First-principles data

When monoclinic CaSr₃Cl₄Br₄ in Cm, no. 8 is calculated with r²SCAN, the density ρ is 3.332 g/cm3, the average nearest-neighbor distance is 2.914 Å, the cell parameter a is 11.60 Å, the b-axis length is 9.154 Å, the c-axis length is 8.006 Å and the angle between the a and c axes of the conventional cell is 116.3 deg.
When tetragonal InPt₆Si in P4/mmm, no. 123 is calculated with r²SCAN, the density ρ is 17.75 g/cm3, the average nearest-neighbor distance is 2.730 Å, the cell parameter a is 3.953 Å, the c-axis length is 7.866 Å and the average Si-site bond length (12 nearest neighbors) is 2.737 Å.
We ran r²SCAN on cubic Ga₃AlPt₄Ge₄ in P4̄3m, no. 215 and found that its density ρ is 10.27 g/cm3, its average nearest-neighbor distance is 2.567 Å, its cell parameter a is 5.957 Å, its average nearest-neighbor distance around Ga (CN = 4) is 2.592 Å and its average nearest-neighbor distance around Al (CN = 4) is 2.543 Å.
We ran r²SCAN on cubic SnAgSc₂ in Fm3̄m, no. 225 and found that its density ρ is 6.207 g/cm3, its average nearest-neighbor distance is 3.018 Å, its cell parameter a is 6.971 Å and its average Sc-site bond length (8 nearest neighbors) is 3.018 Å.